Simulation summary

formula	space group	method	m*_DOS,h [mₑ]	energy separation to the next band at the valence band maximum [eV]
Mg2AsI	P63mc	r²SCAN	3.159	0.00